DFT results

non-crystalline In–Ga–Zn oxide with [In]:[Ga]:[Zn] = 1:1:2, O atom (bonded to 4 In; 2.95 Å from the defect) at an O vacancy holding one H (charge -1; as H on metal; the missing O was bonded to 2 In and 2 Zn; nearest metals In at 1.7 Å, Zn at 1.9 Å, Zn at 2.0 Å, Zn at 2.6 Å and Zn at 3.3 Å) by LAK on r2SCAN geometries (remark: such values missed their lab check; a learned potential made the glass; it may ionize in a larger cell; metals trap two of the electrons, and in HSE06 such forms are almost never as stable as charge +1; includes a lasting rearrangement of the glass; the sign means little, as η is near 1) -> ¹⁷O quadrupole coupling constant (C_Q) -1.52 MHz
amorphous Ga-Zn oxide (Ga:Zn = 2:1), O atom (bonded to 3 Ga; 3.96 Å from the defect) at an O vacancy holding one H (charge +1; as H on metal; the missing O was bonded to 3 Ga; nearest metals Ga at 1.8 Å, Ga at 2.0 Å, Ga at 2.3 Å, Zn at 3.2 Å and Ga at 3.3 Å) by r²SCAN (remark: such values missed their lab check; a learned potential made the glass) -> ¹⁷O quadrupole coupling constant (C_Q) 5.88 MHz, η (EFG) 0.30
amorphous In-Zn oxide (In:Zn = 5:1), O atom (bonded to 3 In and 1 Zn; 3.67 Å from the defect) at interstitial H (charge +1; as a hydroxyl; nearest metals In at 2.6 Å, In at 2.7 Å, In at 2.9 Å, In at 3.0 Å and In at 3.2 Å) by LAK on r2SCAN geometries (remark: such values missed their lab check; a learned potential made the glass) -> ¹⁷O quadrupole coupling constant (C_Q) -2.04 MHz
low-density non-crystalline InGaZnO4 (mass density 5.53 g/cm³), O atom (bonded to 3 In and 1 Zn; 2.75 Å from the defect) at an O vacancy holding one H (charge +1; as H on metal; the missing O was bonded to 4 In; nearest metals In at 2.2 Å, In at 2.3 Å, In at 2.5 Å, In at 2.5 Å and Ga at 3.5 Å) by LAK on r2SCAN geometries (remark: such values missed their lab check; a learned potential made the glass) -> ¹⁷O quadrupole coupling constant (C_Q) -2.49 MHz